DFT results

PET-OMAD-S (machine-learned potential) predicts that Cs2SnBr3I3 [Fmm2] has a mean atomic volume of 39.3 Å3/atom. B3LYP predicts that Sc2MgZnAl2O8 [Imm2] has a calculated E_gap of 6.15 eV. PBE+D3(BJ) gives a neutral missing gallium atom (site 2 of 2) in ordered In0.75Ga0.25Se [P3m1] (48-atom simulation cell) (remark: doubtful: the moment doesn't fit the electron count, so bands are partly filled on this k-mesh) a total spin moment per cell of 0.625 Bohr magnetons and a highest spin moment of any atom of 0.029 Bohr magnetons. PET-OMAD-S (machine-learned potential) gives the (11-20) surface of PbSi5 [P3m1] (8.0 Å film) a surface energy of 1.01 J m-2. PBE+D3(BJ) predicts that a neutral Bi vacancy (site 3 of 4) in Bi2SbTe3 [P3m1] (36-atom cell, from the pure elements) has a formation enthalpy of 1.69 eV. optB88-vdW predicts that a (11-20)-oriented surface of wurtzite MgSe [P63mc] (slab thickness = 8.4 Å) (remark: doubtful: it includes the strain energy of another functional's geometry) has a surface energy of 0.60 J m-2. SevenNet-l3i5 (machine-learned potential) predicts that a neutral missing nitrogen atom (site 2 of 3) in ordered Sc0.8In0.2N [R-3m] (30-atom cell, chemical potentials of the pure elements) has a formation enthalpy of 1.96 eV. PBE predicts that a neutral carbon-on-germanium antisite in Si2CGe [R3m] (28-atom simulation cell) has an average DOS within approximately ±0.4 eV of the Fermi level of 0.154 states/eV per atom. r2SCAN gives a (010)-oriented surface of ordered Hf0.5Ti0.5O2 [P21/m] (slab thickness = 7.7 Å) an EA of 3.44 eV. PBEsol predicts that the (010) surface of AlBN2 [Cm] (6.7 Å film) has an ionization energy of 4.91 eV. PBE+D3(BJ) predicts that a tellurium atom occupying an iodine lattice site (next to 2 Cd) in ordered Cd0.5Hg0.5I2 [P-4m2] (doped with 12.5% tellurium) has an a-axis length of 4.384 Å, a cell length c of 12.30 Å, an average distance from the impurity site to the 2 nearest atoms of 2.780 Å and a relative change in mean atomic volume of -2.203 %. PBE gives a (11-20)-oriented surface of WC-type NbN (slab thickness = 10.4 Å) a mean nearest-neighbour distance of 2.171 Å, a z_max − z_min of the slab's atomic positions of 8.690 Å and a minimum interatomic distance of 2.058 Å. HSE06@PBE predicts that a (010)-oriented surface of In2GaP2As [Imm2] (slab thickness = 6.1 Å) has an EA of 4.29 eV. PW91 gives a manganese atom occupying an iridium lattice site in IrAl3 [Pm-3m] (substituted fraction x = 1/8) (remark: doubtful: it includes the strain energy of another functional's geometry) a substitution energy E_sub of 1.64 eV. optB88-vdW gives a (11-20)-oriented surface of PbMgSSe [R3m] (slab thickness = 6.0 Å) an EA of 3.84 eV. PBE+D3 predicts that ordered Mg0.5Zn0.5Cl2 [P2/m] has a calculated E_gap of 4.36 eV. PBEsol predicts that a (001)-oriented surface of MnRuP2 [P21/m] (slab thickness = 6.0 Å) (remark: doubtful) has a workfunction of 5.09 eV. LDA gives Hf3As2 [C2/m] an average DOS within approximately ±0.4 eV of the Fermi level of 0.573 states/eV per atom. PET-OMat-S (machine-learned potential) predicts that ZnSnN2 [P-6m2] has an E_form of 0.23 eV/atom. AM05 predicts that Fe3CoPdNi [Amm2] has an average DOS within approximately ±0.4 eV of the Fermi level of 0.959 states/eV per atom, a spin polarisation of the electronic states near the Fermi level of -57.18 % and a highest spin moment of any atom of 2.812 Bohr magnetons. PET-OMAD-S (machine-learned potential) gives B4AlAs5 [Imm2] an E_form of 0.01 eV/atom. r2SCAN predicts that a neutral missing magnesium atom (site 2 of 2) in Mg2GeHfO6 [R3] (40-atom simulation cell) has a total spin moment per cell of 2 Bohr magnetons and a highest spin moment of any atom of 0.337 Bohr magnetons. PET-OMAD-S (machine-learned potential) predicts that a neutral missing titanium atom (next to 3 N) in Ti4Al2CN [P-3m1] (32-atom cell, chemical potentials of the pure elements) has a formation enthalpy of 3.57 eV. vdW-DF predicts that KRbLa2Sn4O12 [I4/mmm] (remark: doubtful: it includes the strain energy of another functional's geometry) has an E_form of -2.16 eV/atom. r2SCAN predicts that the (100) surface of HPbOBr [Pnma] (7.3 Å film) has a z_max − z_min of the slab's atomic positions of 6.204 Å and a minimum interatomic distance of 0.968 Å. r²SCAN+rVV10 gives GeAsSe [Pnna] (remark: doubtful: it includes the strain energy of another functional's geometry) an E_form of -0.20 eV/atom. PBEsol gives the (10-10) surface of MgS [P63mc] (3.4 Å film) an ionization energy of 6.01 eV. PBEsol gives a neutral Ca vacancy in SrCa [P4/mmm] (32-atom cell, Sr-rich) a formation enthalpy of 1.01 eV. r2SCAN gives a phosphorus atom occupying an oxygen lattice site (site 6 of 6) in ordered In0.5Ga1.5O3 [Cm] (substituted fraction x = 1/18) an a-axis length of 12.81 Å, a cell parameter along the b axis of 3.183 Å, a cell length c of 6.031 Å, an average distance from the impurity site to the 3 nearest atoms of 2.285 Å and a relative change in mean atomic volume of 5.500 %. PBEsol gives InGaPSb [Pm] a mean atomic volume of 26.9 Å3/atom. MACE-MPA-0 (machine-learned potential) gives Co4PdPtNi8 [P2/m] a G_VRH of 98.28 GPa, a Hill Young's modulus E_H of 254.2 GPa, a maximum zone-centre phonon frequency ω_max of the modelled cell of 298.4 1/cm, an enthalpy of mixing ΔH_mix from the R-3m end members Co2PdNi4 and Co2PtNi4 of -0.779 meV/atom, a ν_VRH of 0.293 and a polycrystalline P-wave velocity of 5.758 km s⁻¹. GFN1-xTB (tight binding) gives a neutral molybdenum-on-zirconium antisite in ZrMoS4 [P-6m2] (24-atom simulation cell) (remark: doubtful: it relaxed to a cell whose proportions differ from the given one's by over 8%) an average DOS within approximately ±0.4 eV of the Fermi level of 0.338 states/eV per atom.